First-principles data

Q: What does r2SCAN+U give for rhombohedral Ni2FeRuO6 in R3?
A: The proportion of the spin-twist energy penalty cancelled by competing interactions is 5 %.